Compound	Space group	System	Method	Remark	ΔP$_{min}$, lowest principal value of the transition-state elastic dipole tensor less the orientational average of the ground-state one (P > 0 for expansion) [eV]	Intermediate principal value of the saddle-point elastic dipole tensor relative to the orientation-averaged ground state (positive = expansive) [eV]	Highest principal value of the activation elastic dipole tensor (saddle point minus orientation-averaged ground state, positive for expansion) [eV]
copper	No. 225	migration of the Ga$_{\mathrm{Cu}}$–V$_{\mathrm{Cu}}$ pair, path: the lowest for long-range travel	RPBE	a rival form or path lies close; the same calculation in PBEsol missed its lab check	-0.8	0.1	5.0
diamond (carbon)	-	zirconium hopping between interstitial positions, path: the lowest for long-range travel, charge 0	r²SCAN	depends on the cell's size; this method missed its lab check	-30.9	-25.8	49.2
hcp ruthenium metal	No. 194	migration of the Sn$_{\mathrm{Ru}}$–V$_{\mathrm{Ru}}$ pair, path: the lowest for long-range travel	RPBE	a rival form or path lies close; the same calculation in PBEsol missed its lab check	-1.2	6.6	11.1
ferroelectric orthorhombic hafnium dioxide	-	boron hopping between interstitial positions, path: the lowest for long-range travel along one line, charge -1	HSE06	a rival form or path lies close; not checked against measurements	-2.8	4.2	16.9
w-aluminium nitride	-	hydrogen hopping between interstitial positions, path: the lowest for long-range travel within one plane, charge +1	PBEsol	a rival form or path lies close; not checked against measurements	-11.1	-2.4	-1.4
anatase (titania)	-	silicon hopping between interstitial positions, path: the lowest for long-range travel, charge +4	PBEsol	not checked against measurements	-3.3	-2.5	1.1
monoclinic zirconium oxide	-	boron hopping between interstitial positions, path: the lowest for long-range travel along one line, charge +3	PBEsol	a rival form or path lies close; not checked against measurements	-12.1	-5.4	4.4
4H-carborundum	-	ruthenium hopping between interstitial positions, path: the lowest for long-range travel within one plane, charge +2	HSE06	a rival form or path lies close; not checked against measurements	-1.4	8.1	18.6
body-centered cubic molybdenum	-	migration of the Sn$_{\mathrm{Mo}}$–V$_{\mathrm{Mo}}$ pair, path: the lowest for long-range travel	RPBE	the same calculation in PBEsol missed its lab check	-2.6	1.0	4.0
sapphire (aluminium oxide)	-	ruthenium hopping between interstitial positions, path: the lowest for long-range travel along one line, charge +2	HSE06	not checked against measurements	3.3	11.6	14.9
β-trisilicon tetranitride	-	manganese hopping between interstitial positions, path: the lowest for long-range travel along one line, charge 0	r²SCAN	the supercell may bias an open shell's anisotropy; a doubtful electronic state; not checked against measurements	-2.2	0.1	5.1
alpha-titanium	No. 194	migration of the Zn$_{\mathrm{Ti}}$–V$_{\mathrm{Ti}}$ pair, path: the lowest for long-range travel within one plane	PBEsol	a rival form or path lies close; this method missed its lab check	-2.9	-1.4	8.2
NiSi2	Fm-3m	F migration by the interstitial mechanism, path: the lowest for long-range travel	r²SCAN	not checked against measurements	-3.4	9.4	14.9
ordered Hf$_{0.5}$Zr$_{0.5}$O$_{2}$	No. 7	sulfur hopping between interstitial positions, an ordered alloy, path: the lowest for long-range travel along one line, charge +2	r²SCAN	a rival form or path lies close; not checked against measurements	-2.2	9.9	21.9
cubic Y2O3	Ia-3	Si migration by the interstitial mechanism, path: the lowest for long-range travel, charge +4	r²SCAN	not checked against measurements	-12.4	-1.6	1.1
rutile germanium oxide	No. 136	carbon hopping between interstitial positions, path: the lowest for long-range travel, charge +2	r²SCAN	not checked against measurements	-3.7	-0.6	12.5